{"compound": "cubic CoAl", "space_group": "Pm3̄m", "system": "in compression along [100], other stresses relaxed", "method": "DFT-r2SCAN", "remark": "run without spin, though a magnetic state lies lower at the highest stress; past the first instability in r2SCAN", "lateral strain normal to both the load axis and [010] at 20% axial compression [%]": 7.1, "lateral strain normal to both the load axis and [010] at 22% axial compression [%]": 9.2, "lateral strain normal to both the load axis and [010] at 24% axial compression [%]": 11.0, "lateral strain normal to both the load axis and [010] at 26% axial compression [%]": 12.6, "lateral strain normal to both the load axis and [010] at 28% axial compression [%]": 14.7, "lateral strain normal to both the load axis and [010] at 30% axial compression [%]": 16.3}
{"compound": "cubic PtAl₂", "space_group": "Fm3̄m", "system": "fluorite-type structure, under a constant hydrostatic pressure of 8 GPa, in tension along [100], other stresses relaxed, stress and strain counted from the hydrostatic state", "method": "DFT-r2SCAN", "remark": "past the first instability in r2SCAN", "lateral strain ε_lat parallel to [010] at 25% axial extension [%]": -8.8, "lateral strain ε_lat parallel to [010] at 27.5% axial extension [%]": -9.4, "lateral strain ε_lat parallel to [010] at 30% axial extension [%]": -10.0, "lateral strain ε_lat parallel to [010] at 32.5% axial extension [%]": -10.5, "lateral strain ε_lat parallel to [010] at 35% axial extension [%]": -10.9, "lateral strain ε_lat parallel to [010] at 37.5% axial extension [%]": -11.4}
{"compound": "cubic Ru", "space_group": "Fm3̄m", "system": "under a constant hydrostatic tension of 2 GPa, in tension along [111], other stresses relaxed, stress and strain counted from the hydrostatic state", "method": "DFT-r2SCAN", "remark": "past the first instability in r2SCAN", "lateral strain ε_lat parallel to [11̄0] at 5% axial extension [%]": -0.8, "lateral strain ε_lat parallel to [11̄0] at 7.5% axial extension [%]": -1.1, "lateral strain ε_lat parallel to [11̄0] at 10% axial extension [%]": -1.4, "lateral strain ε_lat parallel to [11̄0] at 12.5% axial extension [%]": -1.7, "lateral strain ε_lat parallel to [11̄0] at 15% axial extension [%]": -2.0, "lateral strain ε_lat parallel to [11̄0] at 17.5% axial extension [%]": -2.3}
{"compound": "Mo", "space_group": "Im3̄m", "system": "ordered alloy formed by replacing 1 out of every 16 Mo atoms with Fe, neutral Mo15Fe cell of symmetry Pm-3m, in tension along [100], other stresses relaxed", "method": "DFT-r2SCAN", "lateral strain ε_lat parallel to [010] at 1% axial extension [%]": -0.3, "lateral strain ε_lat parallel to [010] at 2.5% axial extension [%]": -0.6, "lateral strain ε_lat parallel to [010] at 5% axial extension [%]": -1.3, "lateral strain ε_lat parallel to [010] at 7.5% axial extension [%]": -1.9, "lateral strain ε_lat parallel to [010] at 10% axial extension [%]": -2.6, "lateral strain ε_lat parallel to [010] at 11.2% axial extension [%]": -3.0}
{"compound": "tetragonal Ti₂N", "space_group": "P4₂/mnm", "system": "anti-rutile-type structure, in tension along [100], other stresses relaxed", "method": "DFT-r2SCAN", "lateral strain ε_lat parallel to [010] at 15% axial extension [%]": -5.7, "lateral strain ε_lat parallel to [010] at 17.5% axial extension [%]": -6.2, "lateral strain ε_lat parallel to [010] at 20% axial extension [%]": -6.3, "lateral strain ε_lat parallel to [010] at 22.5% axial extension [%]": -6.5, "lateral strain ε_lat parallel to [010] at 25% axial extension [%]": -6.6, "lateral strain ε_lat parallel to [010] at 27.5% axial extension [%]": -6.6}
{"compound": "tetragonal Pt₂Si", "space_group": "I4/mmm", "system": "in tension along [001], other stresses relaxed", "method": "DFT-r2SCAN", "lateral strain ε_lat normal to the plane containing the load axis and [100] at 1% longitudinal tensile strain [%]": -0.3, "lateral strain ε_lat normal to the plane containing the load axis and [100] at 2.5% longitudinal tensile strain [%]": -0.7, "lateral strain ε_lat normal to the plane containing the load axis and [100] at 5% longitudinal tensile strain [%]": -1.4, "lateral strain ε_lat normal to the plane containing the load axis and [100] at 7.5% longitudinal tensile strain [%]": -2.0, "lateral strain ε_lat normal to the plane containing the load axis and [100] at 10% longitudinal tensile strain [%]": -2.6, "lateral strain ε_lat normal to the plane containing the load axis and [100] at 12.5% longitudinal tensile strain [%]": -3.1}
{"compound": "cubic GaSb", "space_group": "F4̄3m", "system": "under a constant hydrostatic tension of 2 GPa, in tension along [100], other stresses relaxed, stress and strain counted from the hydrostatic state", "method": "DFT-r2SCAN", "lateral strain ε_lat parallel to [010] at 30% axial extension [%]": -4.2, "lateral strain ε_lat parallel to [010] at 32.5% axial extension [%]": -4.7, "lateral strain ε_lat parallel to [010] at 35% axial extension [%]": -5.8}
{"compound": "Ti2AlC", "space_group": "P63/mmc", "system": "MAX-phase structure, in tension along [2-1-10], other stresses relaxed", "method": "DFT-r2SCAN", "lateral strain ε_lat normal to the plane containing the load axis and [0001] at 15% longitudinal tensile strain [%]": -2.6, "lateral strain ε_lat normal to the plane containing the load axis and [0001] at 17.5% longitudinal tensile strain [%]": -3.2, "lateral strain ε_lat normal to the plane containing the load axis and [0001] at 20% longitudinal tensile strain [%]": -4.1, "lateral strain ε_lat normal to the plane containing the load axis and [0001] at 21.2% longitudinal tensile strain [%]": -5.0, "lateral strain ε_lat normal to the plane containing the load axis and [0001] at 22.5% longitudinal tensile strain [%]": -7.8}